Mn$_{2}$NiO$_{6}$ (space group P$\bar{3}$1m, no. 162)
functional: r²SCAN+U
density: 4.49 g cm⁻³
E$_{hull}$ (compound itself excluded from the hull): 131 meV/atom

Cs2CdI2Br2 (space group Ama2)
functional: HSE06 hybrid DFT
calculated direct band gap: 4.36 eV

IrNaCs$_{2}$F$_{6}$ (space group Fm$\bar{3}$m, no. 225)
functional: PBEsol, quasi-harmonic to first order
average linear thermal expansion coefficient at room temperature (PBEsol): 31.2 10⁻⁶/K
thermodynamic Gruneisen parameter γ$_{th}$ from PBEsol at room temperature: 1.66
PBEsol thermal pressure coefficient at room temperature: 3.67 MPa/K

BeCoLuSi (space group Cmcm, no. 63)
functional: r2SCAN meta-GGA
E$_{form}$: -0.43 eV atom⁻¹